Calculated properties

According to PBE0-D3(BJ), the gas-phase reaction GeCl4(OMe2) → GeCl4 + Me2O (remark: not checked against measurements; a ligand is only loosely held) has a bond dissociation enthalpy (BDE) at 298 K of 12.5 kJ mol⁻¹ and an entropy of reaction at 298 K and 1 bar of 126 J/(mol K).
According to CCSD(T)//PBE0-D3(BJ), the gas-phase reaction AsMe2(OiPr) → AsMe2 + OiPr (remark: not checked against measurements) has a bond dissociation enthalpy (BDE) at 298 K of 311.6 kJ mol⁻¹.